{"compound": "Na2CoAlF7", "space_group": "Imma, No. 74", "method": "PBE+U", "magnetic moment [μB/atom]": 0.00}